{"compound": "W(110) with a (2×1) overlayer of 0.5 ML O in threefold hollow sites", "system": "reaction BuSH → SBu* + H* (by S-H scission, on the surface's metal atoms; BuSH = butanethiol), 1.13 nm² cell", "method": "r²SCAN+rVV10", "Bader charge of the reacting W atom at the transition state [e]": 0.47, "Bader charge of the reacting S atom at the transition state [e]": -0.21, "Bader charge of the reacting H atom at the transition state [e]": 0.03}